Crystal & Space group & System & Method & CO2 adsorption energy ΔE_ads in the molecular state from r2SCAN [eV] \\
\hline
NaPb4Se5 & Immm & (105) surface & r²SCAN & -0.24 \\
Ca4Cu3Pt(001) surface & Pmm2, #25 & - & r²SCAN & -2.38 \\
SrHfAs2 & R-3m & (11-20) surface & r²SCAN & -1.26 \\
ClMo3S3(10-11) surface & R-3, #148 & - & r²SCAN & -0.40 \\
In3La2Sn3(112) surface & Pmmm, #47 & - & r²SCAN & -0.32 \\
Au4Cu3Pd(104) surface & P4/mmm, #123 & - & r²SCAN & -0.13 \\
NTaTi(01-11) surface & P3m1, #156 & - & r²SCAN & -2.39 \\
tantalum arsenide (TaAs) & I4_1md, #109 & (103)-oriented surface & r²SCAN & -0.72 \\
CuGe2Hf(112) surface & P4/nmm, #129 & - & r²SCAN & -0.83 \\
Ge2Ho2Mg(100) surface & P4/mbm, #127 & - & r²SCAN & -2.72 \\
Cu2GeSe2Te(101) surface & Imm2, #44 & - & r²SCAN & -0.12 \\
ordered Cu3Sn0.5Ge0.5(001) surface & Pmm2, #25 & - & r²SCAN & -0.12 \\
Re3Co & P63/mmc & (0001) surface & r²SCAN & -0.52 \\
Au2Er(110) surface & I4/mmm, #139 & - & r²SCAN & -0.48 \\
BiInTi6(001) surface & Amm2, #38 & - & r²SCAN & -3.01 \\
Cu2ZrSn & P63/mmc & (11-20) surface & r²SCAN & -1.85 \\
CuAu-ordered In0.5Ga0.5Sb(112) surface & - & - & r²SCAN & -0.17 \\
Ba2Cu2Mg(011) surface & Immm, #71 & - & r²SCAN & -2.68 \\
Co7Mn(111) surface & Fm-3m, #225 & - & r²SCAN & -0.71 \\
Hf2Sb3Te & Cm & (010) surface & r²SCAN & -3.14 \\
As2CuGa3Te2(001) surface & P-4m2, #115 & - & r²SCAN & -0.10 \\
NiPdSi(11-21) surface & P-62m, #189 & - & r²SCAN & -0.25 \\
dinickel silicide (Ni2Si) & Pnma, #62 & (210)-oriented surface & r²SCAN & -0.13 \\
NiAs-type nickel(II) telluride(11-20) surface & - & - & r²SCAN & -0.08 \\